Computed values

| formula | space group | system | theory | remark | result |
|---|---|---|---|---|---|
| vacancy-ordered double perovskite Cs2HfBr6 | Fm-3m | (111) surface, 6.2 Å film | PET-OMAD-S (machine-learned potential) | - | surface energy 0.05 J m⁻² |
| Ag2CuAsO4 | P1, #1 | Hg_Ag center (8-fold site), 1 in every 10 substituted | DFT (r2SCAN) | - | substitution energy E_sub -0.05 eV |
| Mg2Pd4AuBi | R-3m, #166 | (11-20)-oriented surface, 11.3 Å thick film | HSE12s | doubtful: it includes the strain energy of another functional's geometry | surface energy 0.92 J m⁻² |
| InSn | Pmmn, #59 | - | hybrid DFT (HSE06) | - | DOS within ~0.2 eV of E_F 0.412 states/eV per atom; ⟨v_F⟩ 12.14 10⁵ m/s |
| AgSnBi | F-43m, #216 | Ca_Ag center, 1 in every 8 substituted | TM | doubtful: it includes the strain energy of another functional's geometry | substitution energy E_sub -0.53 eV |
| BiSbSeTe2 | - | atomically thin sheet | r²SCAN+D3(BJ) | - | ionization energy 5.23 eV |
| ScAg3AsPO8 | Cm, #8 | - | rMS-RPBEl | - | CBM effective mass 0.52 m₀ |
| layered LiNbO2 | - | Ni_Nb center, 1 in every 8 substituted | hybrid DFT (HSE06) | doubtful: it includes the strain energy of another functional's geometry | substitution energy E_sub 4.01 eV |
| Tl2SeI4 | I4/mmm | (101) surface, 17.6 Å film | DFT-PBEsol | - | surface energy 0.07 J m⁻² |
| Mg4CoRh3Si2 | Amm2, #38 | - | OFR2 | - | DOS within ~0.4 eV of E_F 0.456 states/eV per atom |
| Au2Ag3 | C2/m, #12 | neutral B_i center, 30-atom supercell | r²SCAN+SOC | - | DOS within ~0.4 eV of E_F 0.276 states/eV per atom |
| Ti3B4 | C2/m, #12 | Na_Ti center (7-fold site), 1 in every 15 substituted | hybrid DFT (HSE06) | - | DOS within ~0.4 eV of E_F 0.282 states/eV per atom |